First-principles data

According to r2SCAN, nitrogen incorporated in place of oxygen in the amorphous InGaZnO4 network (at an O site originally bonded to Ga at 1.92 Å, Zn at 2.00 Å, Ga at 2.11 Å, In at 2.25 Å) (remark: a learned potential made the glass; not checked against measurements, and a related check on crystals missed; the RPA puts such levels lower in energy; one site in one model) has an E_c − ε(+1/-1) of 0.82 eV.